| Formula | Symmetry | System | Theory | Remark | Result |
|---|---|---|---|---|---|
| MgCu₂Zn₄ intermetallic | I4/mmm | - | r²SCAN | - | a 6.362 Å; lattice constant c 4.910 Å |
| Co₂AgAl₂ intermetallic | R3m | point defect Pb_Al (next to 3 Ag, 6 Al and 3 Co), 1 of 14 replaced | r2SCAN+rVV10 | - | DOS near EF (about ±0.4 eV) 0.558 states/eV per atom; spin polarisation of the electronic states near the Fermi level -41.98 %; net magnetic moment of the simulation cell (spin only) 18.25 μ_B; largest on-site spin moment 2.022 μ_B |
| HfVO4 | P2/c | (010) surface, 15.3 Å film | HSE | - | total magnetic moment per atom 0.17 μ_B/atom |
| ZrSSe | Pmn2₁ | 2D sheet, 1L | rVV10 | - | electron affinity χ 5.30 eV |
| BaPdAgZn | R3m | (11-20) surface, 6.7 Å film | GGA-PBEsol | - | surface energy per unit area 0.81 J/m^2 |
| LiSr2RuO6 | Fm-3m | - | PBEsol+DMFT | - | largest local d moment surviving at long times in the paramagnet 0.428 μ_B; maximum instantaneous local moment of a d shell 1.744 μ_B |
| molybdenum nitride MoN | P31c | point defect Hf_Mo (site 1 of 2), 1 of 24 replaced | r²SCAN | doubtful: a reported test of magnetic order or of stability may not show what is said of it | substitution energy -2.05 eV |
| Ba₂Ag₂AsSb | P6̄m2 | - | HSE | - | me* 0.07 m_0 |
| zinc chromium nickel oxide ZnCrNiO₄ | Imma | point defect F_O (next to 1 Cr, 2 Ni and 1 Zn), 1 of 16 replaced | HSE | doubtful: the cell isn't fully relaxed | substitution energy -1.67 eV |
| MgGa5 | C2/m | (110) surface, 14.7 Å film | HSE | - | work function 4.25 eV |
| Fe₂PdNi₅ intermetallic | Pbam | - | GGA-PBEsol | - | total magnetic moment per atom 1.18 μ_B/atom |
| K₂PbSeTe | P2₁/m | - | GGA-PBEsol | - | calculated largest eigenvalue gap in the neighborhood of the Fermi level 1.112 eV; calculated E_gap (HOMO-LUMO) 1.112 eV |
| V₉W intermetallic | P2₁/m | (010)-oriented surface, 4.2 Å thick film | SOGGA | - | work function 4.69 eV |
| TaCo3 | I4/mmm | - | HISS | - | DOS near EF (about ±0.4 eV) 0.289 states/eV per atom; spin polarisation of the electronic states near the Fermi level -8.83 %; largest on-site spin moment 1.876 μ_B |
| Ag₂HgBr₂I₂ | P2 | - | GGA-PBEsol | - | a 6.192 Å; lattice parameter b 6.066 Å; lattice constant c 6.281 Å |
| Ba3Mg3Au6ZnCd2 | C2 | - | SevenNet-l3i5 (machine-learned potential) | - | isotropic shear modulus μ (Hill approximation) 11.78 GPa; VRH-averaged elastic modulus E 32.42 GPa; highest Γ-point phonon frequency of the simulation cell 227.0 cm⁻¹; alloy formation enthalpy from the C2 parent compounds BaMgAu₂Zn and BaMgAu₂Cd 4.442 meV per atom; Poisson's ratio (Voigt–Reuss–Hill average) 0.376; polycrystalline longitudinal sound velocity 2.668 km/s |